At the GGA-PBEsol level, a (10-10)-cut slab of CrGe (~12 Å thick, outermost Ge replaced by Ga) shows a density of states within about 0.2 eV of the Fermi level of 0.766 states/eV per atom.
At the HSE level, Rh8Co in I4/mmm (remark: not the ground state) shows a density of states within about 0.2 eV of the Fermi level of 0.785 states/eV per atom, a spin polarisation near the Fermi level of -10.96 % and a largest spin moment on one atom of 2.427 μB.
At the GGA-PBEsol level, the (101) surface of Zr2BiO2 in I4/mmm (7.1 Å film) shows a density of states within about 0.2 eV of the Fermi level of 0.180 states/eV per atom.
According to HSE, the (100) surface plane of CaRuAsF in P4/nmm, no. 129 (d_slab = 6.0 Å) has a density of states within about 0.2 eV of the Fermi level of 0.150 states/eV per atom.
At the r²SCAN level, ScHfTe4 in P2/m, no. 10 shows a density of states within about 0.2 eV of the Fermi level of 0.350 states/eV per atom.
According to MS-B86bl, the (001) surface of V2Pd3 in Cmcm (8.7 Å film) has a density of states within about 0.2 eV of the Fermi level of 1.082 states/eV per atom.
According to HSE, the (001) surface of ZrCoGe in Pnma (3.6 Å film) has a density of states within about 0.2 eV of the Fermi level of 0.652 states/eV per atom.
According to HSE, a (010)-cut slab of Rh3CuZn2 (around 13 Å thick, {110} surface in the parent cubic setting, substitutional Ag on the outermost Cu sites) has a density of states within about 0.2 eV of the Fermi level of 0.609 states/eV per atom.